DFT results

With RPA@r2SCAN, we obtain for WN (Pnma) a heat of formation of -0.21 eV per atom. Experimentally, WN (phase not stated) has a formation enthalpy of -24 kJ/mol.

With PET-OMat-S (machine-learned potential), we obtain for Cd4Se2STe (I-42m, #121) a frequency of the lowest Γ-point optical mode (negative values denote imaginary frequencies) of 41.44 1/cm.

Calculations on Cd3Mg2SSe4 (R3m, #160) with r2SCAN yield an average volume per atom of 27.1 Å³ per atom.

With MACE-MPA-0 (machine-learned potential), we obtain for La3Li2Sn2 (Immm) a frequency of the lowest Γ-point optical mode (negative values denote imaginary frequencies) of 28.52 1/cm.

With r2SCAN, we obtain for Ba2Pt3CuSn4 (P-4m2, #115) (+4.5% axial strain in the [001] direction) an average lateral strain of -1.528 %.

Calculations on LiCdI3 (C2/m, #12) with r2SCAN+D3(BJ) yield a heat of formation of -1.17 eV per atom.

With LDA, we obtain for WTiS2Se2 (P3m1) a near-Fermi-level density of states (DOS, window half-width ≈ 0.2 eV) of 0.330 states/eV per atom.

With PBEsol+D3(BJ), we obtain for LiTePSe (R3m, #160) (remark: doubtful: it includes the strain energy of another functional's geometry) a heat of formation of -0.15 eV per atom.